With RPBE on r2SCAN geometries, we obtain for Ru substituted at the Nb position in non-crystalline NbN (site average) (remark: not checked against measurements; a learned potential made the glass; the electronic state varies in some hops; sites were chosen for an easy hop of the host's atom) an activation barrier for a jump into an adjacent vacant Nb site of 1.19 eV and a ΔQ relative to Nb self-diffusion (ΔE_m − E_b, vacancy mechanism, E_b > 0 for attraction) of -0.18 eV.